Calculated properties

formula & symmetry & method & result \\
\hline
Pd4Ag3Au & I4/mmm & DFT (r2SCAN) & imaginary part of the dielectric constant due to interband transitions at 0.5 eV 28; imaginary part of the dielectric constant due to interband transitions at 0.75 eV 21; imaginary part of the dielectric constant due to interband transitions at 1 eV 22; imaginary part of the dielectric constant due to interband transitions at 1.25 eV 20; imaginary part of the dielectric constant due to interband transitions at 1.5 eV 17; imaginary part of the dielectric constant due to interband transitions at 2 eV 13 \\
tetragonal Sn4In2Ir4Ca & I-42m & DFT (r2SCAN) & imaginary part of the dielectric constant due to interband transitions at 3 eV 24; imaginary part of the dielectric constant due to interband transitions at 5 eV 11 \\
tetragonal MgPt7Ge2Bi2 & I4/mmm & DFT (r2SCAN) & imaginary part of the dielectric constant due to interband transitions at 0.5 eV 108; imaginary part of the dielectric constant due to interband transitions at 0.75 eV 70; imaginary part of the dielectric constant due to interband transitions at 1 eV 45; imaginary part of the dielectric constant due to interband transitions at 1.25 eV 35; imaginary part of the dielectric constant due to interband transitions at 1.5 eV 27; imaginary part of the dielectric constant due to interband transitions at 2 eV 22 \\
trigonal Cr2C & P-31m & DFT (r2SCAN) & imaginary part of the dielectric constant due to interband transitions at 3 eV 19; imaginary part of the dielectric constant due to interband transitions at 5 eV 10 \\
monoclinic Ni3Y4C5 & C2/m & DFT (r2SCAN) & imaginary part of the dielectric constant due to interband transitions at 0.5 eV 39; imaginary part of the dielectric constant due to interband transitions at 0.75 eV 41; imaginary part of the dielectric constant due to interband transitions at 1 eV 25; imaginary part of the dielectric constant due to interband transitions at 1.25 eV 18; imaginary part of the dielectric constant due to interband transitions at 1.5 eV 17; imaginary part of the dielectric constant due to interband transitions at 2 eV 9.7 \\
orthorhombic In2ZnSr3 & Cmmm & DFT (r2SCAN) & imaginary part of the dielectric constant due to interband transitions at 0.5 eV 53; imaginary part of the dielectric constant due to interband transitions at 0.75 eV 21; imaginary part of the dielectric constant due to interband transitions at 1 eV 15; imaginary part of the dielectric constant due to interband transitions at 1.25 eV 17; imaginary part of the dielectric constant due to interband transitions at 1.5 eV 15; imaginary part of the dielectric constant due to interband transitions at 2 eV 11 \\
La3Al2Ge2 & C2/m & DFT (r2SCAN) & imaginary part of the dielectric constant due to interband transitions at 3 eV 14; imaginary part of the dielectric constant due to interband transitions at 5 eV 8.4 \\
tetragonal NbSrO3 & P4/mbm & DFT (r2SCAN) & imaginary part of the dielectric constant due to interband transitions at 3 eV 0.52; imaginary part of the dielectric constant due to interband transitions at 5 eV 1.5 \\
tetragonal AgBa2S2I2 & I4/mmm & r²SCAN+rVV10 & imaginary part of the dielectric constant due to interband transitions at 3 eV 0.20; imaginary part of the dielectric constant due to interband transitions at 5 eV 5.1 \\
tetragonal Al16Ir3Sc4 & P4/mmm & DFT (r2SCAN) & imaginary part of the dielectric constant due to interband transitions at 0.5 eV 35; imaginary part of the dielectric constant due to interband transitions at 0.75 eV 29; imaginary part of the dielectric constant due to interband transitions at 1 eV 36; imaginary part of the dielectric constant due to interband transitions at 1.25 eV 33; imaginary part of the dielectric constant due to interband transitions at 1.5 eV 31; imaginary part of the dielectric constant due to interband transitions at 2 eV 24 \\
CuAg3 & C2/m & DFT (r2SCAN) & imaginary part of the dielectric constant due to interband transitions at 3 eV 3.4; imaginary part of the dielectric constant due to interband transitions at 5 eV 3.9 \\
tetragonal Ga4Cu3Y & P4/mmm & DFT (r2SCAN) & imaginary part of the dielectric constant due to interband transitions at 0.5 eV 70; imaginary part of the dielectric constant due to interband transitions at 0.75 eV 44; imaginary part of the dielectric constant due to interband transitions at 1 eV 27; imaginary part of the dielectric constant due to interband transitions at 1.25 eV 18; imaginary part of the dielectric constant due to interband transitions at 1.5 eV 20; imaginary part of the dielectric constant due to interband transitions at 2 eV 16 \\
Sr3Nb2O7 & I4/mmm & DFT (r2SCAN) & imaginary part of the dielectric constant due to interband transitions at 3 eV 0.35; imaginary part of the dielectric constant due to interband transitions at 5 eV 1.8 \\
tetragonal RhRu2Ta & P4/mmm & DFT (r2SCAN) & imaginary part of the dielectric constant due to interband transitions at 0.5 eV 78; imaginary part of the dielectric constant due to interband transitions at 0.75 eV 49; imaginary part of the dielectric constant due to interband transitions at 1 eV 36; imaginary part of the dielectric constant due to interband transitions at 1.25 eV 30; imaginary part of the dielectric constant due to interband transitions at 1.5 eV 26; imaginary part of the dielectric constant due to interband transitions at 2 eV 26 \\
orthorhombic InRu2La2 & Immm & DFT (r2SCAN) & imaginary part of the dielectric constant due to interband transitions at 3 eV 17; imaginary part of the dielectric constant due to interband transitions at 5 eV 6.4 \\
orthorhombic Sn6NiLu2 & Cmmm & DFT (r2SCAN) & imaginary part of the dielectric constant due to interband transitions at 0.5 eV 60; imaginary part of the dielectric constant due to interband transitions at 0.75 eV 54; imaginary part of the dielectric constant due to interband transitions at 1 eV 34; imaginary part of the dielectric constant due to interband transitions at 1.25 eV 33; imaginary part of the dielectric constant due to interband transitions at 1.5 eV 34; imaginary part of the dielectric constant due to interband transitions at 2 eV 24 \\
MgZrPt2 & Fm-3m & DFT (r2SCAN) & imaginary part of the dielectric constant due to interband transitions at 3 eV 7.6; imaginary part of the dielectric constant due to interband transitions at 5 eV 13 \\
tetragonal Ir4HfY2Ge3 & P-4m2 & DFT (r2SCAN) & imaginary part of the dielectric constant due to interband transitions at 3 eV 15; imaginary part of the dielectric constant due to interband transitions at 5 eV 11 \\
tetragonal Ir5Ta4Ti & P4/mmm & DFT (r2SCAN) & imaginary part of the dielectric constant due to interband transitions at 0.5 eV 61; imaginary part of the dielectric constant due to interband transitions at 0.75 eV 29; imaginary part of the dielectric constant due to interband transitions at 1 eV 13; imaginary part of the dielectric constant due to interband transitions at 1.25 eV 7.4; imaginary part of the dielectric constant due to interband transitions at 1.5 eV 7.4; imaginary part of the dielectric constant due to interband transitions at 2 eV 17 \\
cubic BiSnZr6 & Pm-3 & DFT (r2SCAN) & imaginary part of the dielectric constant due to interband transitions at 0.5 eV 82; imaginary part of the dielectric constant due to interband transitions at 0.75 eV 55; imaginary part of the dielectric constant due to interband transitions at 1 eV 33; imaginary part of the dielectric constant due to interband transitions at 1.25 eV 29; imaginary part of the dielectric constant due to interband transitions at 1.5 eV 21; imaginary part of the dielectric constant due to interband transitions at 2 eV 19 \\
orthorhombic Bi2Au2Mg5 & Cmce & DFT (r2SCAN) & imaginary part of the dielectric constant due to interband transitions at 3 eV 9.4; imaginary part of the dielectric constant due to interband transitions at 5 eV 4.1 \\
orthorhombic PtCo2Ti6 & Immm & DFT (r2SCAN) & imaginary part of the dielectric constant due to interband transitions at 0.5 eV 72; imaginary part of the dielectric constant due to interband transitions at 0.75 eV 54; imaginary part of the dielectric constant due to interband transitions at 1 eV 46; imaginary part of the dielectric constant due to interband transitions at 1.25 eV 37; imaginary part of the dielectric constant due to interband transitions at 1.5 eV 34; imaginary part of the dielectric constant due to interband transitions at 2 eV 28 \\
cubic ZnCu2Hf & Fm-3m & DFT (r2SCAN) & imaginary part of the dielectric constant due to interband transitions at 3 eV 9.3; imaginary part of the dielectric constant due to interband transitions at 5 eV 11 \\
tetragonal Mo2WTa3 & P4/mmm & DFT (r2SCAN) & imaginary part of the dielectric constant due to interband transitions at 0.5 eV 40; imaginary part of the dielectric constant due to interband transitions at 0.75 eV 31; imaginary part of the dielectric constant due to interband transitions at 1 eV 26; imaginary part of the dielectric constant due to interband transitions at 1.25 eV 26; imaginary part of the dielectric constant due to interband transitions at 1.5 eV 24; imaginary part of the dielectric constant due to interband transitions at 2 eV 15 \\